orthorhombic Ba(OH)I [Pnma] | HSE06 | calculated minimum direct energy gap: 5.27 eV | calculated SOC-corrected band gap: 4.95 eV
trigonal ordered Hf<sub>0.5</sub>Zr<sub>1.5</sub>N [P-3m1] | r²SCAN | calculated bandgap: 0.00 eV
orthorhombic CsBaTa<sub>3</sub>Ru<sub>8</sub>In<sub>2</sub>Sn<sub>5</sub> [Pmmm] | r²SCAN+rVV10 | magnetic moment per atom: 0.00 μ_B/atom
Ca2IrCu [R3m] | r²SCAN+rVV10 | ρ: 5.23 g/cm3 | ΔE vs. competing phases: 118 meV/atom | cohesive energy: 4.21 eV per atom | DOS(E<sub>F</sub>): 0.45 per eV per atom
K3Na(SeO4)2 [C2/c] | r²SCAN | depth of the hole polaron level: 2.43 eV | energy gain upon hole self-trapping: 1.00 eV
rhombohedral Ni<sub>4</sub>In<sub>3</sub>SnO<sub>12</sub> [R3] | r²SCAN | ρ: 6.91 g/cm3 | ΔE vs. competing phases: 65 meV/atom | cohesive energy: 4.60 eV per atom
monoclinic Ca<sub>2</sub>CdO<sub>3</sub> [C2/m] | r²SCAN | volume: 13.5 A^3/atom
monoclinic NiRhP<sub>6</sub> [C2/m] | r²SCAN | K<sub>0</sub>: 138 GPa
hexagonal Rb<sub>2</sub>Si<sub>3</sub>O<sub>7</sub> [P6<sub>3</sub>/mmc] | r²SCAN | formation energy: -2.57 eV per atom
monoclinic Ca<sub>2</sub>WTeO<sub>8</sub> [P2/c] | r²SCAN | volume: 13.1 A^3/atom
rhombohedral LaAg<sub>3</sub>AlTa<sub>3</sub>O<sub>12</sub> [R-3c] | r²SCAN | formation energy: -2.54 eV per atom
orthorhombic RbGa<sub>4</sub>Ge [Pmn2<sub>1</sub>] | r²SCAN+rVV10 | magnetic moment per atom: 0.00 μ_B/atom
cubic MoO<sub>3</sub> [I23] | r²SCAN+U | ρ: 4.47 g/cm3 | ΔE vs. competing phases: -35 meV/atom [lab value: MoO3 (molybdite, Pnma): density 4.72 g/cm³]
hexagonal Mg<sub>16</sub>TeSe<sub>12</sub>S<sub>3</sub> [P6<sub>3</sub>/mmc] | r²SCAN | volume: 20.4 A^3/atom
orthorhombic Sc<sub>7</sub>TiV<sub>7</sub>O<sub>28</sub>(CO<sub>4</sub>) [Fmm2] | r²SCAN | shear modulus: 62 GPa | E: 164 GPa
trigonal Na<sub>4</sub>Li<sub>3</sub>Ag<sub>2</sub>Mg<sub>3</sub>Te<sub>8</sub> [P3m1] | r²SCAN | magnetic moment per atom: 0.00 μ_B/atom
tetragonal GeMo<sub>2</sub>O<sub>6</sub> [P4<sub>2</sub>/mnm] | r²SCAN | ρ: 6.35 g/cm3 | ΔE vs. competing phases: 32 meV/atom | cohesive energy: 5.56 eV per atom
Y3O3TeI [P4/nmm] | r²SCAN+rVV10, harmonic | r2SCAN wavenumber of the lowest Γ-point optical phonon (negative when imaginary): 23 1/cm | largest vibrational wavenumber at the Brillouin-zone centre (r2SCAN, LO shift omitted): 572 1/cm | minimum r2SCAN phonon frequency at cell-doubling zone-boundary points (negative if imaginary): -30 1/cm | wavenumber of the largest imaginary mode at the r²SCAN level (written as negative, 0 if absent): -30 1/cm | highest frequency in the r²SCAN phonon dispersion: 598 1/cm
hexagonal Hf<sub>5</sub>Si<sub>3</sub>N (11-22) [P6<sub>3</sub>/mcm] | PBEsol | E<sub>vac</sub> − E<sub>F</sub>: 3.83 eV
trigonal MgBe<sub>4</sub>N<sub>3</sub> [P-3m1] | r²SCAN | calculated bandgap: 0.15 eV
Zr5Ge3O16 [C2] | HSE06 | calculated bandgap: 5.69 eV
triclinic CuUO<sub>2</sub>Cl<sub>4</sub> [P-1] | r²SCAN | shear modulus: 11 GPa | E: 28 GPa
TaBe2C2 [P-3m1], compare: mixture | LDA | calculated LDA band gap: 0.00 eV
LiMg7V15AsO32 [P1] | r²SCAN+U | ρ: 4.26 g/cm3 | ΔE vs. competing phases: 27 meV/atom